Na2TiTeO6 in P-31c, no. 163 | DFT (r2SCAN) | average volume per atom: 12 Å³/atom
Ac2BiTe (actinium bismuth telluride) in R-3m, no. 166 | DFT (r2SCAN) | average volume per atom: 39 Å³/atom
BaEuO2 (barium europium oxide) in R-3m, no. 166 | DFT (r2SCAN) | average volume per atom: 18 Å³/atom
BiCd2InO6 (bismuth cadmium indium oxide) in R3, no. 146 | DFT (r2SCAN) | average volume per atom: 14 Å³/atom
RaMg2Bi2 in P-3m1 | r2SCAN+rVV10 | average volume per atom: 35 Å³/atom
GaHfTe (gallium hafnium telluride) in P4/nmm, no. 129 | r2SCAN+rVV10 | average volume per atom: 21 Å³/atom
TlOBr in Pmmn, no. 59 | HSE06+D3 | average volume per atom: 22 Å³/atom
Tl2Cd2O3 (thallium cadmium oxide) in C2/m, no. 12 | r2SCAN+rVV10 | average volume per atom: 18 Å³/atom
antiperovskite Ti3InN | DFT (PBE) | average volume per atom: 15 Å³/atom
Hf-Bi compound Hf2Bi in C2/m, no. 12 | r2SCAN+rVV10 | average volume per atom: 25 Å³/atom
Th-Pt-Zn compound ThPtZn in Pnma, no. 62 | DFT (PBEsol) | average volume per atom: 20 Å³/atom
1T-SiTe2 in P-3m1, no. 164 | r2SCAN+rVV10 | average volume per atom: 28 Å³/atom